{"compound": "ordered Rb₀.₅K₀.₅Se₀.₅S₀.₅", "space_group": "P3m1", "method": "r2SCAN", "hole mass (harmonic mean over directions) [m_e]": 2.052}
{"compound": "S₃Se₃TiZr₂", "space_group": "P3m1", "method": "SCAN", "hole mass (harmonic mean over directions) [m_e]": 0.226}
{"compound": "SSe₂Sr₃", "space_group": "P3̄m1", "method": "WC", "hole mass (harmonic mean over directions) [m_e]": 0.450}
{"compound": "B₃N₂P", "space_group": "I4̄m2", "method": "MGGAC", "remark": "doubtful", "hole mass (harmonic mean over directions) [m_e]": 0.303}
{"compound": "CdCl₈HgPdRb₂", "space_group": "Cm", "method": "r2SCAN+D3(BJ)-ATM", "remark": "doubtful", "hole mass (harmonic mean over directions) [m_e]": 4.044}
{"compound": "As₂AuCs₄Cu", "space_group": "C2/m", "method": "EV93", "hole mass (harmonic mean over directions) [m_e]": 1.204}
{"compound": "Pb₃S₂Te₂Zn", "space_group": "R3m", "method": "N12", "remark": "doubtful", "hole mass (harmonic mean over directions) [m_e]": 0.344}
{"compound": "AgBiCl₆Li₂", "space_group": "R3", "method": "r2SCAN", "hole mass (harmonic mean over directions) [m_e]": 2.497}
{"compound": "ordered PbSnSe₀.₅Te₁.₅", "space_group": "R3̄m", "method": "MS1", "remark": "doubtful: the gap is so narrow that the bands may be inverted", "hole mass (harmonic mean over directions) [m_e]": 0.061}
{"compound": "Cl₄Ir₄OS₃", "space_group": "P3m1", "method": "r2SCAN+D3(BJ)", "hole mass (harmonic mean over directions) [m_e]": 1.576, "highest zone-centre vibration of the computed cell [cm⁻¹]": 506.9}
{"compound": "ordered AgCdI₂.₅Cl₀.₅", "space_group": "Cm", "method": "PBEsol", "remark": "doubtful", "hole mass (harmonic mean over directions) [m_e]": 0.762}
{"compound": "BaK₂S₂Se₂Sn", "space_group": "C2", "method": "r2SCAN", "remark": "doubtful", "hole mass (harmonic mean over directions) [m_e]": 0.958}
{"compound": "Li2CoSnS4", "space_group": "I-42m", "method": "r2SCAN", "hole mass (harmonic mean over directions) [m_e]": 1.737, "largest spin moment on one atom [μB]": 2.431}
{"compound": "Cu₂MnTe₄Zr", "space_group": "Fmm2", "method": "BEEF-vdW", "hole mass (harmonic mean over directions) [m_e]": 1.200, "largest spin moment on one atom [μB]": 4.198}
{"compound": "H₂PdRb₂", "space_group": "I4/mmm", "method": "PBEsol", "hole mass (harmonic mean over directions) [m_e]": 1.924, "shear modulus (Hill average) [GPa]": 8.39, "Young's modulus (Hill average) [GPa]": 21.54, "elastic constant C11 [GPa]": 29.92, "elastic constant C12 [GPa]": 13.81}
{"compound": "PdPtRb₄Se₄", "space_group": "C2/m", "method": "HLE16", "remark": "doubtful", "hole mass (harmonic mean over directions) [m_e]": 1.842}
{"compound": "LaScO3", "space_group": "P21/m", "method": "r2SCAN", "remark": "doubtful", "hole mass (harmonic mean over directions) [m_e]": 2.122}
{"compound": "ordered Sc₀.₆In₀.₂Ga₀.₂N", "space_group": "Imm2", "method": "PBEsol", "remark": "doubtful", "hole mass (harmonic mean over directions) [m_e]": 0.453}
{"compound": "ordered Fr₃SI₀.₅Br₀.₅", "space_group": "P6̄m2", "method": "r2SCAN", "remark": "doubtful", "hole mass (harmonic mean over directions) [m_e]": 4.913}
{"compound": "Al5P4Sb", "space_group": "Cm", "method": "r2SCAN+D3(BJ)", "hole mass (harmonic mean over directions) [m_e]": 0.350}
{"compound": "KGaO2", "space_group": "I-42d", "method": "mBEEF", "hole mass (harmonic mean over directions) [m_e]": 2.703}
{"compound": "ordered In₀.₅Ga₀.₂₅Al₀.₂₅Sb", "space_group": "Pmm2", "method": "TASK", "hole mass (harmonic mean over directions) [m_e]": 0.117}
{"compound": "In4AlP5", "space_group": "I-4m2", "method": "TASK", "hole mass (harmonic mean over directions) [m_e]": 0.268}
{"compound": "SrInP", "space_group": "P3m1", "method": "PBEsol", "hole mass (harmonic mean over directions) [m_e]": 0.257, "shear modulus (Hill average) [GPa]": 25.89, "Young's modulus (Hill average) [GPa]": 64.50, "elastic constant C11 [GPa]": 85.93, "elastic constant C12 [GPa]": 23.31}